Calculated properties

With DFT (r2SCAN), we obtain for CaSnN2 (R-3m, #166) a maximum phonon frequency of 621 1/cm, a maximum ωLO(Γ) of 621 1/cm, a mean vibrational frequency of 331 1/cm, a Debye temperature ΘD based on the mean phonon frequency ⟨ω⟩ of 635 K, a maximum phonon gap of 0 1/cm and a vibrational energy at 0 K of 61.6 meV atom⁻¹.
Calculations on LiBrO4·3H2O (P63mc) with r2SCAN+rVV10 yield a maximum phonon frequency of 3714 1/cm, a maximum ωLO(Γ) of 3714 1/cm, a mean vibrational frequency of 907 1/cm, a Debye temperature ΘD based on the mean phonon frequency ⟨ω⟩ of 1740 K, a maximum phonon gap of 1919 1/cm and a vibrational energy at 0 K of 168.7 meV atom⁻¹.
With r2SCAN+U, we obtain for Lu2V2O7 (P1, #1) a maximum phonon frequency of 863 1/cm, a maximum ωLO(Γ) of 858 1/cm, a mean vibrational frequency of 354 1/cm, a Debye temperature ΘD based on the mean phonon frequency ⟨ω⟩ of 680 K, a maximum phonon gap of 0 1/cm and a vibrational energy at 0 K of 65.9 meV atom⁻¹.
Calculations on Cu2CdSiTe2S2 (Fmm2, #42) with DFT (r2SCAN) yield a maximum phonon frequency of 462 1/cm, a maximum ωLO(Γ) of 462 1/cm, a mean vibrational frequency of 174 1/cm, a Debye temperature ΘD based on the mean phonon frequency ⟨ω⟩ of 334 K, a maximum phonon gap of 68 1/cm and a vibrational energy at 0 K of 32.4 meV atom⁻¹.
Calculations on 3R-Lu2CCl2 with r2SCAN+rVV10 yield a maximum phonon frequency of 595 1/cm, a maximum ωLO(Γ) of 590 1/cm, a mean vibrational frequency of 223 1/cm, a Debye temperature ΘD based on the mean phonon frequency ⟨ω⟩ of 427 K, a maximum phonon gap of 77 1/cm and a vibrational energy at 0 K of 41.4 meV atom⁻¹.
Calculations on indium(III) fluoride (R-3c, #167) with DFT (r2SCAN) yield a maximum phonon frequency of 602 1/cm, a maximum ωLO(Γ) of 602 1/cm, a mean vibrational frequency of 262 1/cm, a Debye temperature ΘD based on the mean phonon frequency ⟨ω⟩ of 503 K, a maximum phonon gap of 60 1/cm and a vibrational energy at 0 K of 48.8 meV atom⁻¹.
With DFT (r2SCAN), we obtain for Y3InO6 (Cmc21, #36) a maximum phonon frequency of 659 1/cm, a maximum ωLO(Γ) of 659 1/cm, a mean vibrational frequency of 317 1/cm, a Debye temperature ΘD based on the mean phonon frequency ⟨ω⟩ of 609 K, a maximum phonon gap of 0 1/cm and a vibrational energy at 0 K of 59.0 meV atom⁻¹.
With r2SCAN+U, we obtain for AlWO4 (P21/c) a maximum phonon frequency of 887 1/cm, a mean vibrational frequency of 427 1/cm, a Debye temperature ΘD based on the mean phonon frequency ⟨ω⟩ of 818 K, a maximum phonon gap of 44 1/cm, a vibrational energy at 0 K of 79.3 meV atom⁻¹ and a specific heat cv at 298 K of 0.381 kJ/(kg K).
Calculations on Ag2C2O5 (P1) with DFT (r2SCAN) yield a maximum phonon frequency of 1783 1/cm, a maximum ωLO(Γ) of 1782 1/cm, a mean vibrational frequency of 508 1/cm, a Debye temperature ΘD based on the mean phonon frequency ⟨ω⟩ of 975 K, a maximum phonon gap of 225 1/cm and a vibrational energy at 0 K of 94.5 meV atom⁻¹.
Calculations on SrBr2·H2O (Pnma) with DFT (r2SCAN) yield a maximum phonon frequency of 3698 1/cm, a maximum ωLO(Γ) of 3698 1/cm, a mean vibrational frequency of 654 1/cm, a Debye temperature ΘD based on the mean phonon frequency ⟨ω⟩ of 1254 K, a maximum phonon gap of 2007 1/cm and a vibrational energy at 0 K of 121.6 meV atom⁻¹.
Calculations on trinickel phosphide (Cmcm, #63) with DFT (r2SCAN) yield a maximum phonon frequency of 448 1/cm, a mean vibrational frequency of 237 1/cm, a Debye temperature ΘD based on the mean phonon frequency ⟨ω⟩ of 454 K, a maximum phonon gap of 34 1/cm, a vibrational energy at 0 K of 44.0 meV atom⁻¹ and a specific heat cv at 298 K of 0.427 kJ/(kg K).
Calculations on SrPtSbO6 (P312, #149) with DFT (r2SCAN) (remark: may be too low, without LO-TO splitting) yield a maximum phonon frequency of 666 1/cm.
Calculations on KAlF4 (P21/m) with DFT (r2SCAN) yield a maximum phonon frequency of 787 1/cm, a maximum ωLO(Γ) of 786 1/cm, a mean vibrational frequency of 315 1/cm, a Debye temperature ΘD based on the mean phonon frequency ⟨ω⟩ of 603 K, a maximum phonon gap of 8 1/cm and a vibrational energy at 0 K of 58.5 meV atom⁻¹.
With DFT (r2SCAN), we obtain for TiCr2 (Fd-3m, #227) a maximum phonon frequency of 410 1/cm, a mean vibrational frequency of 248 1/cm, a Debye temperature ΘD based on the mean phonon frequency ⟨ω⟩ of 476 K, a maximum phonon gap of 0 1/cm, a vibrational energy at 0 K of 46.1 meV atom⁻¹ and a specific heat cv at 298 K of 0.436 kJ/(kg K).
Calculations on AgCu2PS4 (I-42m) with DFT (r2SCAN) yield a maximum phonon frequency of 508 1/cm, a maximum ωLO(Γ) of 506 1/cm, a mean vibrational frequency of 217 1/cm, a Debye temperature ΘD based on the mean phonon frequency ⟨ω⟩ of 416 K, a maximum phonon gap of 92 1/cm and a vibrational energy at 0 K of 40.3 meV atom⁻¹.
Calculations on HgIr2S4 (Fd-3m, #227) with DFT (r2SCAN) yield a maximum phonon frequency of 418 1/cm, a mean vibrational frequency of 240 1/cm, a Debye temperature ΘD based on the mean phonon frequency ⟨ω⟩ of 461 K, a maximum phonon gap of 75 1/cm, a vibrational energy at 0 K of 44.7 meV atom⁻¹ and a specific heat cv at 298 K of 0.214 kJ/(kg K).